First-principles data

Q: What does LDA give for Ge2PbSi (P-4m2) (on the lattice of SnSiGe2)?
A: The DOS near EF (about ±0.2 eV) is 0.070 states/eV per atom.

Q: What does PBEsol give for CoB (Pnma) (-1.5% biaxial strain in the (001) plane) (remark: doubtful)?
A: The DOS near EF (about ±0.2 eV) is 0.144 states/eV per atom.

Task: estimate the PBE result for CoPtRuSi6 (Imm2) (+0.5% biaxial strain in the (100) plane).
Answer: DOS near EF (about ±0.2 eV) 0.381 states/eV per atom, energy difference ΔE with respect to the unstrained lattice 0.423 meV/atom and avg. in-plane stress (+ = tension) 0.909 GPa

Task: estimate the PBE result for CSi2Sn (Pmm2) (at 9 GPa).
Answer: DOS near EF (about ±0.2 eV) 0.241 states/eV per atom and average vF 8.626 10⁵ m/s